Calculations on disorder due to antisite defects in tungsten disilicide (space group #139) (LRO parameter 0.50, ordered = 1, random = 0, no phonons, orientation-averaged) with PBEsol + Kubo-Greenwood (remark: not checked against measurements; the host has few or slow carriers, so it may be off severalfold; spin-orbit coupling, which is left out, would probably raise it; the lattice partly rebuilt itself on relaxing; a cell changed shape, which a film might not allow) yield a ρ0 of 241 micro-ohm cm.
Calculations on the gas-phase dissociative electron attachment e⁻ + GaMe2F → GaMe2⁻ + F with CCSD(T)//ωB97X-D3(BJ) (remark: not checked against measurements) yield a 0 K thermochemical limit for the reaction of 4.85 eV.
Calculations on one He atom in amorphous SiBCN with 8% H (modelled as Si28B24N54C8H10) (at one cell's bottleneck, in a ring of 3 Si, 4 B, 1 C and 6 N atoms, centred 1.46 Å from the nearest atom of the undisturbed glass, closest contact He to H 1.74 Å) with r2SCAN+rVV10 (remark: not checked against measurements; the glass is a bond-switching model) yield an energy barrier for permeation from the gas phase to the highest saddle point on the most favourable path through the glass of 0.45 eV, a migration energy Em (deepest site to the peak of the lowest-barrier path across the glass) of 0.49 eV and a ZPE correction to the permeation barrier of 0.05 eV.
Calculations on Hf₀.₅Zr₀.₅O₂ (Pca2₁) doped with Ce at 6.25% of the cation sublattice (film orientation (111), -1% biaxial strain, Hf₁₅Zr₁₅Ce₂O₆₄ simulation cell, one quasi-random structure) with PBEsol (remark: not checked against measurements) yield an average low-frequency dielectric constant at constant strain of 24.9, a through-thickness static dielectric constant at fixed strain of 25.7, an average ion-clamped dielectric constant ε∞ of 5.50, a static k value along the long a-axis at fixed strain of 21.7, a constant-strain static dielectric constant, b-axis component of 27.0 and a low-frequency dielectric constant along [001], the polar axis, at constant strain of 25.9.
Calculations on intact adsorbed Hf(NMe2)4 on bare Mo(110) (coverage 0.89 per nm²) with r2SCAN on r2SCAN+rVV10 geometries yield a Φ_(surface+adsorbate) of 3.00 eV.
Calculations on oxygen vacancy in amorphous In–Ga–Zn–O (In:Ga:Zn = 2:1:2) (161-atom cell, configuration 2, Fermi energy at the conduction band edge, ½O₂ reference) with HSE06 (remark: a learned potential made the glass; not checked against measurements) yield an E_f at the most stable site (q = +2) of 1.78 eV and an E_f at the most stable site (q = 0) of 2.08 eV.
Calculations on the gas-phase ion-pair formation e⁻ + SnH2Br → SnH2⁺ (as loosely held pieces) + Br⁻ + e⁻ with CCSD(T)//ωB97X-D3(BJ) (remark: not checked against measurements) yield a 0 K thermochemical limit for the reaction of 6.73 eV.
With PBEsol on rescaled r2SCAN geometries, we obtain for a free-standing (100) slab, 0.54 nm thick, of copper (space group #225) (3 ML, T = 300 K, I ∥ [011]) (remark: not checked against measurements) a ballistic conductance divided by width (Gb/W) of 8.98 G₀/nm, a ballistic Landauer conductance per cross-sectional area G/A of 1.30 ×10¹⁵ S/m², an area-normalized ballistic conductance relative to bulk of 1.10 and a ratio of electrical conductivity to that of the bulk for a common constant relaxation time of 1.04.